Calculated properties

Formula & Symmetry & System & Theory & Margin from the conduction edge up to the lowest empty d level by G0W0 from HSE06 [eV] \\
\hline
KNiCrF6 & F-43m, #216 & start: HSE06 & spin-polarised G₀W₀@HSE06 & 0.00 \\
AgCrSe2 & R3m, #160 & - & spin-polarised G₀W₀@HSE06 & 0.00 \\